gas-phase reaction Ru(Me-amd)2(CO)2 → Ru(Me-amd)(CO)2 + Me-amd, Me-amd: N,N'-dimethylacetamidinate by a collision-limit estimate on ωB97M-V//PBE0-D3(BJ) with Lindemann falloff (remark: not checked against measurements; unsure, as CCSD(T) disagrees) => log10 of an upper bound on the rate constant in s⁻¹ at 300 °C, in 100 Pa of N2 -5.5
the gas-phase reaction Al(dmap)(CH3)2 → Al(CH3NCH2CH(CH3)O)(CH3)2 + CH3, dmap: 1-dimethylamino-2-propoxide by a collision-limit estimate on PBE0-D3(BJ) with Lindemann falloff (remark: not checked against measurements) => log10 of an upper bound on the rate constant in s⁻¹ at 300 °C, in 100 Pa of N2 -8.5
the gas-phase reaction Zr(N(CH3)2)3Cp → Zr(N(CH3)2)2(CH3N)Cp + CH3 by a collision-limit estimate on ωB97M-V//PBE0-D3(BJ) with Lindemann falloff (remark: not checked against measurements) => log10 of an upper bound on the rate constant in s⁻¹ at 300 °C, in 100 Pa of N2 -11.3
gas-phase reaction Al(iPr-amd)Cl2 → Al(iPr-amd)Cl + Cl, iPr-amd: N,N'-diisopropylacetamidinate by a collision-limit estimate on CCSD(T)//PBE0-D3(BJ) with Lindemann falloff (remark: not checked against measurements) => log10 of an upper bound on the rate constant in s⁻¹ at 300 °C, in 100 Pa of N2 -30.0
gas-phase reaction C2H2 → CHC + H by a collision-limit estimate on ωB97M-V//PBE0-D3(BJ) with Lindemann falloff (remark: not checked against measurements) => log10 of an upper bound on the rate constant in s⁻¹ at 300 °C, in 100 Pa of N2 -38.5
gas-phase reaction Ni(EtCp)2 → NiH(EtCp) + cyclo[C(CHCH3)CHCHCHCH] by transition-state theory on PBE0-D3(BJ)//ωB97M-V with Lindemann falloff (remark: the same calculation in ωB97M-V missed its lab check on main-group rates; the saddle lies below the separated products; a bond opens before this saddle, over an unknown barrier) => log10 of an upper bound on the rate constant in s⁻¹ at 300 °C, in 100 Pa of N2 -7.0
gas-phase reaction CH2CHCHCCH2 → CH2CHCCCH2 + H by a collision-limit estimate on ωB97M-V//PBE0-D3(BJ) with Lindemann falloff (remark: not checked against measurements) => log10 of an upper bound on the rate constant in s⁻¹ at 300 °C, in 100 Pa of N2 -15.9
gas-phase reaction Sc(acac)3 → Sc(CH3C(O)CHCO)(acac)2 + CH3, acac: acetylacetonate by a collision-limit estimate on r²SCAN-D4//PBE0-D3(BJ) with Lindemann falloff (remark: not checked against measurements) => log10 of an upper bound on the rate constant in s⁻¹ at 300 °C, in 100 Pa of N2 -12.6